DFT results

1. B6 Cr2 Y1 (Immm, orthorhombic), without spin polarization: DFT-r2SCAN volume per atom 9.1 Å^3/atom
2. Co1 Er6 Te2 (Amm2, orthorhombic): r²SCAN+rVV10 (remark: 4f levels left out) computed VBM–CBM gap 0.00 eV
3. Nd4 Pb1 Te3 (I4/mmm, tetragonal): DFT-r2SCAN volume per atom 32.7 Å^3/atom
4. As2 Ga1 Ni8 (Immm, orthorhombic): r²SCAN+rVV10 ΔEf -0.23 eV per atom